First-principles data

Q: What does GLLB-SC give for HfSHBr (R3m, no. 160)?
A: The electron effective mass m* is 0.80 mₑ.

Task: estimate the DFT-r2SCAN result for a Nb_Si center (site 2 of 3) in open-framework Si (Si24) (1/36 substitution).
Answer: substitution energy 2.87 eV

Task: estimate the DFT-r2SCAN result for a Pb_Sn center in Ag₅Sn (R32, no. 155) (dopant: Pb, 12.5%).
Answer: lattice parameter a 5.123 angstrom, unit-cell parameter c 14.52 angstrom, average distance from the impurity site to the 12 nearest atoms 3.000 angstrom and volume change per atom 0.577 %

Q: What does MS-B86bl give for In₂AlAsSb₂(100) surface (I-4m2, no. 119) (film 4.4 angstroms in thickness)?
A: The ionization energy is 4.82 eV.